When gaseous GaF(NH2) (name: amidofluorogallium) is calculated with CCSD(T)//ωB97X-D3(BJ) (remark: not checked against measurements), the vertical ionisation energy (VIE) is 9.09 eV, the adiabatic ionization energy (AIE) is 7.87 eV, the vertical EA is 1.70 eV, the EA_adiab is 2.11 eV and the anion VDE is 2.53 eV.
We ran HSE06 on r2SCAN geometries on a Zn atom (neighbours O at 1.93, 1.97 and 1.98 Å; nearest metal Ga at 2.93 Å; 1.94 Å from the defect) at an O vacancy (charge +1; the missing O was bonded to 1 In and 2 Zn; nearest metals Zn at 1.9 Å, Zn at 2.0 Å, In at 2.7 Å, Ga at 3.6 Å and Zn at 3.6 Å) in a-InGaZnO4 (cooling rate 270 K/ps) (remark: a learned potential made the glass; this form is never the stable one in HSE06) and found that its local s spin magnetization inside the PAW sphere is 0.059 electrons, its p component of the local spin magnetization in the PAW sphere is 0.048 electrons and its d-orbital spin population in the atom's PAW sphere is 0.000 electrons.
When the gas-phase dissociative ionization e⁻ + GeMe2(SiH3) → GeMe2 + SiH3⁺ + 2 e⁻ is calculated with r2SCAN-D4//ωB97X-D3(BJ) (remark: not checked against measurements; a structure keeps a stray imaginary mode), the thermochemical onset at 0 K is 10.33 eV.
When the gas-phase ion-pair formation e⁻ + C5Me5H → C5Me5⁺ + H⁻ + e⁻ (parent molecule: pentamethylcyclopentadiene) is calculated with B2GP-PLYP-D3(BJ)//ωB97X-D3(BJ) (remark: not checked against measurements), the thermochemical onset at 0 K is 9.48 eV.
We ran r2SCAN+rVV10 on antipolar orthorhombic (Pbca) HfO2 with Si on 6.25% of the cation sites (clamped to the polar phase's (001) plane at -3% biaxial strain, in its own lowest orientation, one quasi-random Hf30Si2O64 cell) and found that its mean net Bader charge of Si is 3.28 e, its mean net Bader charge of Hf is 2.73 e and its mean net Bader charge of O is -1.38 e.
We ran r2SCAN + dilute-defect thermodynamics on Au on the Al site (AuAl) in AuAl (space group #11) (Wyckoff multiplicity 2, site symmetry m, lowest such form found, β = 92°) (remark: not checked against measurements) and found that its effective formation energy at 300 °C in the stoichiometric crystal is 1.09 eV, its Arrhenius formation energy at 300 °C in Al-rich material (0.2 at.% excess Al) is 1.94 eV and its Arrhenius formation energy at 300 °C in Au-rich material (0.2 at.% excess Au) is -0.03 eV.
When the gas-phase dissociation AsFBr2 → AsFBr + Br is calculated with CCSD(T)//ωB97X-D3(BJ) (remark: not checked against measurements), the D_0 is 2.65 eV.
When Ruddlesden-Popper Sr5Ti4O13 ((001) film at +2% biaxial strain, space group Cmc21, the ideal Ruddlesden-Popper cell's axes a ≤ b) is calculated with r2SCAN+rVV10 (remark: not checked against measurements), the mean polar off-centring of titanium along the a axis is 0.092 angstrom, the average polar shift of Ti in the b direction is 0.092 angstrom and the polar displacement parallel to c averaged over titanium sites is 0.000 angstrom.
When B at the Ru(0001)/Ta-terminated WC-type TaN(0001) coincidence interface (Γ = 1/1.01 atoms/nm², 16:13 interface supercell, twisted by 13.9°, TaN lattice strained 2.2% and 2.2%) is calculated with RPBE (remark: the same calculation in r2SCAN missed its lab check; an idealized interface, with no sites tried inside the TaN; the conductor would break within itself first), the Rice-Wang embrittlement energy per solute atom, signed negative for embrittlers and positive for cohesion enhancers, solute ending up on the TaN fracture surface is 0.44 eV.
We ran PBE0-D3(BJ)/SMD//B3LYP-D4 on the hydrolysis of the Si–H bond of the silicon cluster model Si(SiH3)(OH)2-H in water (3 additional explicit water molecules, pure water, associative mechanism) (remark: this method missed its lab check; in ωB97M-V/SMD it lies below a neighboring minimum, so is no barrier from that side) and found that its G_rel of the 1st TS (Si–O formation with 2-fold H transfer, 25 °C, separated reactants as reference) is 79.0 kJ/mol.
We ran HSE06 on r2SCAN geometries on a Ga atom (neighbours O at 1.95, 1.97, 1.97, 1.98, 2.02 and 2.07 Å; nearest metal Ga at 2.84 Å; 3.64 Å from the defect) at an O vacancy (charge +2; the missing O was bonded to 1 In and 2 Ga; nearest metals In at 2.1 Å, Ga at 2.3 Å, Ga at 2.5 Å, Ga at 2.6 Å and Ga at 3.5 Å) in amorphous mixed oxide of indium, gallium and zinc in the atomic proportions 2:3:1 (remark: such values missed their lab check; a learned potential made the glass; the sign means little, as η is near 1) and found that its ⁷¹Ga quadrupole coupling C_Q (eQV_zz/h) is -6.3 MHz and its electric field gradient asymmetry parameter is 0.91.
When interstitial F in amorphous Ga-Zn oxide (Ga:Zn = 2:1) (at a site where it rests at charge -1 as a fluoride ion, with F bonded to Ga at 1.83 Å, Zn at 2.28 Å, Fermi level at the conduction band minimum, against ½F2) is calculated with HISS (remark: a learned potential made the glass; not checked against measurements; one site in one model), the defect formation energy E^f[X^q] for q = -1 is -4.43 eV.
When an extra In atom in amorphous SiOCN with 11% H (charge 0, mean over cells' lowest sites) is calculated with DFT-r2SCAN (remark: the glass is a bond-switching model), the atoms-in-molecules (AIM) charge on In is 0.40 e and the total magnetic moment is 1 μB.
We ran optB88-vdW//rev-vdW-DF2 on Mo(NH2)I4* dissociation to Mo(NH2)I3* and I* on the Mo/N termination of β-Mo2N(001) (remark: this method puts whole depositions too far uphill; the program warned about an electronic state; close to its periodic image, so may depend on the cell's size) and found that its ΔE_r (each adsorbed species calculated separately) is -1.32 eV.
When the gas-phase dissociative electron attachment e⁻ + SiMe2(tBu) → SiMe(tBu) + CH3⁻ is calculated with ωB97M-V//ωB97X-D3(BJ) (remark: not checked against measurements), the thermochemical onset at 0 K is 2.58 eV.
We ran HSE06 on r2SCAN geometries on an In atom (with a share of the trapped electrons; neighbours O at 2.15, 2.18, 2.19, 2.22 and 2.33 Å; nearest metal Ga at 3.06 Å; 2.11 Å from the defect) at an O vacancy (charge 0; the missing O was bonded to 2 In and 2 Zn; nearest metals Zn at 1.6 Å, Zn at 1.9 Å, In at 2.1 Å, In at 2.5 Å and Ga at 3.4 Å) in amorphous mixed oxide of indium, gallium and zinc in the atomic proportions 2:1:1 (remark: such values missed their lab check, which had only other elements; a learned potential made the glass; the sign means little, as η is near 1) and found that its C_Q(¹¹⁵In) is 189 MHz and its electric field gradient asymmetry parameter is 0.94.
When an isolated pair of neutral F and Lu atoms (lowest electronic state found, spin-unrestricted) is calculated with scalar-relativistic r2SCAN, the 2M_S at R = 0.2 Å is 0.00, the 2M_S at R = 0.25 Å is 0.00, the 2M_S at R = 0.3 Å is 0.00, the 2M_S at R = 0.35 Å is 0.00, the 2M_S at R = 0.4 Å is 2 and the 2M_S at R = 0.8 Å is 2.
We ran r2SCAN+rVV10 on the reaction TiBr4 → TiBr3* + Br* on clean Cu(111) (cell footprint 0.88 nm²) (remark: this method missed its lab check on barriers; a lower path may exist; a structure isn't fully relaxed) and found that its transition-state energy relative to the adsorbed state is 0.13 eV and its energy of the transition state with respect to the separated reactants is -1.84 eV.
We ran transition-state theory on HSE06-D3(BJ)//r2SCAN+rVV10 on H2O adsorbed on a full inhibitor layer of acetylacetone (enol) (bound by Hacac + OH* → C5H7O2* + H2O; 2.8 per nm²) on Cu2O(100) model of the Cu native oxide, with 5.6 bridging OH sites per nm² (cell footprint 1.43 nm²) (remark: r2SCAN+rVV10 missed its lab check on layers' densities and losses) and found that its Arrhenius desorption activation energy of the intact molecule at 250 °C is 0.36 eV, its log10 of the first-order rate constant for molecular desorption in s⁻¹ at 150 °C is 12.0 and its log10 of the first-order rate constant for molecular desorption in s⁻¹ at 250 °C is 12.9.
When the reaction Cu(acac)2* → Cu(CH3C(O)CHC(CH2)O)(acac)* + H* on Al-terminated θ-CuAl2(001) precovered with 5.5 C2H5 per nm² (1.83 nm² cell, acac: acetylacetonate) is calculated with optB88-vdW//rev-vdW-DF2 (remark: the same calculation in rev-vdW-DF2 missed its lab check on clean surfaces' barriers; the surface itself rearranges; the layer rearranges into a higher form than its reference, and a lower one may exist), the TS energy vs. gas-phase reactant is -0.05 eV.
When the reaction La(NH3)2* + 3 F* → La vacancy + LaF3(NH3)2(g) at a top La atom (originally bonded to 9 F) on LaF3 (0001) (simulation cell with a 1.33 nm² cross-section parallel to the surface) is calculated with r2SCAN+rVV10 (remark: not checked against measurements; a state may be metastable), the energy cost of releasing the etch product from the surface into the gas phase is 5.62 eV.
When the ligand transfer F* + Al(CH3)3 → CH3* + AlF(CH3)2, which hands CH3 to a top Si atom (originally bonded to 3 N and 1 F) on β-Si3N4(0001) at a coverage of 6.0 F nm⁻² plus 6.0 NH nm⁻² (simulation cell with a 1.50 nm² cross-section parallel to the surface) is calculated with transition-state theory on ωB97M-V//r2SCAN+rVV10 (remark: r2SCAN+rVV10 missed its lab check on barriers; a higher saddle may lie on the way), the base-10 logarithm of the forward rate per unoccupied site in s⁻¹, from the gas at 1 Torr, 150 °C is -11.9, the base-10 logarithm of the forward rate per unoccupied site in s⁻¹, from the gas at 1 Torr, 250 °C is -9.9, the base-10 logarithm of the forward rate per unoccupied site in s⁻¹, from the gas at 1 Torr, 350 °C is -8.6, the base-10 logarithm of the forward rate constant in s⁻¹ at 150 °C, with the adsorbed state as the initial state is -7.0, the base-10 logarithm of the forward rate constant in s⁻¹ at 250 °C, with the adsorbed state as the initial state is -3.6 and the base-10 logarithm of the forward rate constant in s⁻¹ at 350 °C, with the adsorbed state as the initial state is -1.3.
When a Cl atom (bonded to Ta) of intact adsorbed TaCl5 on amorphous Al2O3 surface at a coverage of 7.2 OH per nm² (0.90 nm⁻² coverage) is calculated with r2SCAN+rVV10 (remark: one small patch, and a learned potential made the glass; the surface is metastable, as it has a lower form; a bond of the surface opens), the bond length d(Cl-Ta) is 2.37 angstrom and the height z (z = 0 at the top heavy atom of the adsorbate-free surface) is 1.9 angstrom.
We ran CCSD(T)//PBE0-D3(BJ) on the gas-phase reaction Si(CH3)3(N(C(CH3)(NCH3))(CH3)) → Si(CH2)(CH3)(N(C(CH3)(NCH3))(CH3)) + CH4 (remark: the same calculation in ωB97M-V missed its lab check on main-group barriers) and found that its activation enthalpy at 298 K (one step) is 329.6 kJ/mol.
When the gas-phase ion-pair formation e⁻ + WPhCl5 → WCl5⁻ + Ph⁺ + e⁻ is calculated with B2GP-PLYP-D3(BJ)//ωB97X-D3(BJ) (remark: not checked against measurements), the thermochemical onset at 0 K is 6.72 eV.
When one impact of a neutral 5 eV F atom on bare (100) face of Si with tilted dimers in p(2×2) periodicity (incident along the normal, on a line that passes 1.79 Å from Si at the top and 0.84 Å from Si 1.4 Å below the top, slab at 0 K, at the moment of the greatest force on the projectile) is calculated with PBEsol on r2SCAN geometries (remark: not checked against measurements; one trajectory, not a mean), the E_pot − E_pot(slab at rest, projectile at ∞) is -1.44 eV.
We ran PBEsol on rescaled r2SCAN geometries on H at a vacancy trap on the Al sublattice of ScAl (space group #221) (H with 1 Al and 4 Sc neighbors, including Al vacancy formation, chemical potentials from gaseous H2 for H and the pure element for Al) (remark: not checked against measurements) and found that its E_sol (no ZPE) is 1.01 eV and its dissolution energy with r2SCAN zero-point correction is 1.04 eV.
We ran unimolecular rate theory on r2SCAN-D4//PBE0-D3(BJ) on gaseous IrI3 (10 Pa diluted in 100 Pa N2) (remark: the same calculation in ωB97M-V missed its lab check on main-group rates; a ground state's spin is unsure; spin-orbit coupling is treated only roughly) and found that its log k upper limit (base 10, k in s⁻¹) for total one-step unimolecular decomposition at 100 °C is -12.0, its log k upper limit (base 10, k in s⁻¹) for total one-step unimolecular decomposition at 200 °C is -7.1, its log k upper limit (base 10, k in s⁻¹) for total one-step unimolecular decomposition at 300 °C is -4.0, its log k upper limit (base 10, k in s⁻¹) for total one-step unimolecular decomposition at 400 °C is -1.9 and its lower bound on the temperature at which the total one-step unimolecular decomposition rate reaches 0.01 s⁻¹ is 395 °C.
When carbon interstitial in the subsurface region of Rh(100) (C: 1.7 at./nm², strongest-binding site 2.15–4.3 Å deep) is calculated with RPBE on rescaled rev-vdW-DF2 geometries (remark: the same calculation in rev-vdW-DF2 missed its lab check on pure metals), the absorption energy E_abs (C from gaseous CH4 minus 2 H2, negative values exothermic) is 2.25 eV and the relative energy vs. surface C is 1.30 eV.
When trisilylamine adsorbed on W(110), with half a layer of O in threefold hollows (2×1) (0.88 intact molecules per nm²) is calculated with r2SCAN+rVV10 (remark: at best metastable, as a reacted form is lower in r2SCAN+rVV10), the adsorbate charge state from Bader charge analysis (net charge, electron gain negative) is 0.10 e and the work function change upon adsorption is -0.85 eV.
When oxygen interstitial defect in amorphous In-Ga-Zn oxide of metal composition In:Ga:Zn = 5:1:3 (site forming a peroxide in charge state 0, one O bonded to Zn (2.03 Å) and two In (2.18 and 2.65 Å), the other to two In (2.10 and 2.16 Å)) is calculated with DFT-HSE06 (remark: a learned potential made the glass; not checked against measurements, and a related check on crystals missed; a single hole may be bound too weakly; one site in one model), the effective electron correlation energy (U) is -0.44 eV.
We ran HSE06-D3(BJ)//r2SCAN+rVV10 on the etch step (*O)2SiF2 + PF3(g) → (*O)SiF3 + *OPF2 (PF3 breaking the Si-O back bond; once the site has reacted with 1 HF) on amorphous SiO2 with 4.1 OH per nm² (at the Si that starts bonded to F at 1.57, F at 1.58, O at 1.60 and O at 1.61 Å, whose 1.61 Å bond breaks, 1.45 nm² cell) (remark: one patch of a glass that a learned potential made; one site of one small amorphous model; the surface is metastable, as it has a lower form) and found that its calculated thin-slab energy gap before the reaction step, taking surface states into account is 7.42 eV, its vacuum-referenced highest occupied eigenvalue of the slab prior to the step is -8.96 eV, its energy of the lowest unoccupied state of the initial slab, referenced to vacuum is -1.54 eV, its calculated transition-state bandgap of the thin slab with surface states is 5.71 eV and its calculated band gap of the thin slab with adsorbed products, including surface states is 6.44 eV.